Computed values

| crystal | symmetry | case | theory | remark | result |
|---|---|---|---|---|---|
| CoBaO₃ | R-3m | Mn dopant on a Co site (Mn_Co) (site 1 of 2), on 1 of 6 sublattice sites | vdW-DF2 | - | N(E) within ~0.4 eV of E_F 0.522 states/eV per atom; spin polarization near E_F -58.33 %; total magnetic moment per cell 7.993 Bohr magnetons; highest spin magnetic moment among all atomic sites 2.442 Bohr magnetons |
| Zr₃HfN | Pm-3m | - | LAK | - | N(E) within ~0.4 eV of E_F 0.793 states/eV per atom |
| In₂AuSrGe | I4mm | Y dopant on a Sr site (Y_Sr), on 1 of 5 sublattice sites | DFT (LDA) | - | N(E) within ~0.4 eV of E_F 0.319 states/eV per atom |
| In₂AgNi₃ | P-6m2 | Zn dopant on an In site (Zn_In) (6-fold site), on 1 of 12 sublattice sites | BEEF-vdW | - | N(E) within ~0.4 eV of E_F 0.769 states/eV per atom |
| Al₂Au₃ | Pnma | Ag dopant on an Au site (Ag_Au) (next to 6 Al and 4 Au), on 1 of 24 sublattice sites | HSE12s | - | N(E) within ~0.4 eV of E_F 0.199 states/eV per atom |
| Al₅Co₄Si | P-1 | Ga dopant on a Co site (Ga_Co) (12-fold site), on 1 of 12 sublattice sites | DFT (r2SCAN) | - | N(E) within ~0.4 eV of E_F 0.536 states/eV per atom |
| ZnAu₂Pt | P4mm | Hg dopant on a Zn site (Hg_Zn), on 1 of 8 sublattice sites | HSE12s | - | N(E) within ~0.4 eV of E_F 0.246 states/eV per atom |
| Ti₃Hf₄C₃N₄ | R3m | - | DFT (PBEsol) | - | N(E) within ~0.4 eV of E_F 0.304 states/eV per atom; arithmetic mean of the Voigt and Reuss shear moduli 189.6 GPa; E_VRH 459.8 GPa; second-order elastic constant C11 512.1 GPa; second-order elastic constant C12 133.3 GPa; second-order elastic constant C13 154.1 GPa |
| face-centered cubic Au | - | substitutional Na (Na_Au), on 1 of 27 sublattice sites | v2-sregTM | doubtful | N(E) within ~0.4 eV of E_F 0.286 states/eV per atom |
| Co₅NiPt₄ | Cmmm | - | DFT (r2SCAN) | - | N(E) within ~0.4 eV of E_F 0.820 states/eV per atom; spin polarization near E_F -62.10 %; arithmetic mean of the Voigt and Reuss shear moduli 90.75 GPa; E_VRH 239.8 GPa; highest spin magnetic moment among all atomic sites 2.152 Bohr magnetons; Voigt-Reuss-Hill Poisson ratio ν_VRH 0.321 |
| NbAu2 | P6/mmm | Cr substituting for Nb, 1 in 9 | DFT (r2SCAN) | - | N(E) within ~0.4 eV of E_F 0.399 states/eV per atom; spin polarization near E_F 13.10 %; total magnetic moment per cell 3.305 Bohr magnetons; highest spin magnetic moment among all atomic sites 3.811 Bohr magnetons |
| Al₃Cu₂La | P6/mmm | - | hybrid DFT (HSE06) | - | N(E) within ~0.4 eV of E_F 0.242 states/eV per atom |